[r2SCAN molecular dynamics] dimerized Si(100) (2×1) with a single Br chemisorbed on every dimer atom, one impact of a neutral 25 eV He atom, incident along the surface normal, aim point 0.1 Å from the topmost Si, trajectory 0.77 Å from Br (2.1 Å above the top) and 0.10 Å from a top Si, T = 0 K, depth measured down from the topmost host atom (negative above) (remark: one trajectory, not a mean): kinetic energy of the projectile at t = 0.4 fs = 24.98 eV, kinetic energy of the projectile at t = 2.2 fs = 24.81 eV, kinetic energy of the projectile at t = 4.1 fs = 23.39 eV, kinetic energy of the projectile at t = 6.2 fs = 16.35 eV, kinetic energy of the projectile at t = 7.7 fs = 10.50 eV, kinetic energy of the projectile at t = 8.8 fs = 11.84 eV
[r2SCAN molecular dynamics] bare monoclinic HfO2(-111), one impact of a neutral 25 eV N atom, incident along the normal, on a line that passes 0.80 Å from O 1.2 Å below the top and 1.59 Å from Hf 1.2 Å below the top, slab at 0 K, depths below the host's highest atom, negative above it (remark: the total energy wasn't well conserved; one trajectory, not a mean): kinetic energy of the projectile at t = 18.6 fs = 13.86 eV, kinetic energy of the projectile at t = 23.1 fs = 11.07 eV, kinetic energy of the projectile at t = 64.1 fs = 4.24 eV, kinetic energy of the projectile at t = 130.4 fs = 0.92 eV, kinetic energy of the projectile at t = 230.6 fs = 0.39 eV, kinetic energy of the projectile at t = 373.3 fs = 0.62 eV
[r2SCAN molecular dynamics] β-Si3N4(0001) with F and NH coverages of 6.0 and 6.0 nm⁻², one impact of a neutral 25 eV Ar atom, perpendicular incidence, target point 0.1 Å from the highest Si, line 0.93 Å from F lying 1.1 Å above the top and 0.10 Å from Si lying 0.1 Å below the top, substrate at 0 K, depth zero at the host's highest atom and negative above it (remark: one trajectory, not a mean): kinetic energy of the projectile at t = 1.2 fs = 25.01 eV, kinetic energy of the projectile at t = 7.1 fs = 24.87 eV, kinetic energy of the projectile at t = 13.1 fs = 23.32 eV, kinetic energy of the projectile at t = 19.5 fs = 16.12 eV, kinetic energy of the projectile at t = 21 fs = 14.24 eV, kinetic energy of the projectile at t = 28.2 fs = 8.95 eV
[r2SCAN molecular dynamics] bare a-Al2O3, one impact of a neutral 25 eV Ar atom, impinging along the normal 0.1 Å from the top atom (O), path 0.10 Å from O at the top and 1.49 Å from Al sunk 0.5 Å below the top, 0 K substrate, depth positive below the host's top atom, negative above (remark: the total energy wasn't well conserved; one trajectory, not a mean; a learned potential made the glass): kinetic energy of the projectile at t = 62.6 fs = 0.40 eV, kinetic energy of the projectile at t = 103.8 fs = 0.24 eV, kinetic energy of the projectile at t = 146.3 fs = 0.40 eV, kinetic energy of the projectile at t = 186.8 fs = 0.53 eV, kinetic energy of the projectile at t = 261.4 fs = 0.63 eV, kinetic energy of the projectile at t = 297.4 fs = 0.66 eV
[r2SCAN molecular dynamics] low-quartz SiO2(0001) with 9.7 geminal silanol groups per square nanometre, one impact of a neutral 50 eV Ar atom, incident along the normal, aimed at a point 0.1 Å from the highest Si atom, on a line that passes 1.36 Å from O at the top and 1.42 Å from O 0.2 Å below the top, slab at 0 K, at the moment of the greatest force on the projectile (remark: the total energy wasn't well conserved; one trajectory, not a mean): projectile kinetic energy = 9.45 eV
[r2SCAN molecular dynamics] clean TiN(100) surface, one impact of a neutral 25 eV Kr atom, normally incident, impact parameters 1.08 Å (N, at the top) and 1.12 Å (Ti, 0.2 Å below the top), 0 K, depth zero at the highest host atom, positive inward, negative outward (remark: one trajectory, not a mean): kinetic energy of the projectile at t = 51.3 fs = 3.37 eV, kinetic energy of the projectile at t = 92.9 fs = 0.12 eV, kinetic energy of the projectile at t = 157.5 fs = 5.20 eV, kinetic energy of the projectile at t = 174.3 fs = 7.13 eV, kinetic energy of the projectile at t = 190.5 fs = 7.89 eV, kinetic energy of the projectile at t = 219 fs = 7.98 eV
[r2SCAN molecular dynamics] bare monoclinic ZrO2(-111) slab, one impact of a neutral 25 eV Ar atom, normal incidence, impact parameters 0.79 Å to O (1.2 Å deep) and 1.61 Å to Zr (1.2 Å deep), slab at 0 K, depth measured from the topmost host atom, positive inward (remark: one trajectory, not a mean): kinetic energy of the projectile at t = 1.2 fs = 25.03 eV, kinetic energy of the projectile at t = 7.1 fs = 25.05 eV, kinetic energy of the projectile at t = 13 fs = 24.89 eV, kinetic energy of the projectile at t = 18.9 fs = 23.65 eV, kinetic energy of the projectile at t = 25 fs = 18.08 eV, kinetic energy of the projectile at t = 31.7 fs = 7.37 eV
[r2SCAN molecular dynamics] freely suspended single-layer graphene, one impact of a neutral 50 eV Ar atom, incidence along the surface normal, impact parameters of 0.76 Å and 0.86 Å with respect to two first-layer C atoms, surface temperature 0 K, depth counted downward from the top host atom (remark: one trajectory, not a mean): kinetic energy of the projectile at t = 0.8 fs = 50.02 eV, kinetic energy of the projectile at t = 5 fs = 49.71 eV, kinetic energy of the projectile at t = 9.2 fs = 47.06 eV, kinetic energy of the projectile at t = 13.7 fs = 36.32 eV, kinetic energy of the projectile at t = 18 fs = 21.06 eV, kinetic energy of the projectile at t = 19.3 fs = 17.04 eV